When Si0.5Ge0.5(100)-(2×1), with one H on each dimer atom, after adsorbing 3.3 HCl per nm² (1.23 nm² cell) is calculated with r2SCAN+rVV10 (remark: a rebuilt layer, which a real surface needn't reach; from a provisional projection; one random arrangement of the alloy), the mean ICOHP of the intact back bonds to Ge, Si before the modification (surface Ge bonded to 1 H of the added atoms) is -5.30 eV and the mean ICOHP of the intact back bonds to Ge, Si after the modification (surface Ge bonded to 1 H of the added atoms) is -5.44 eV.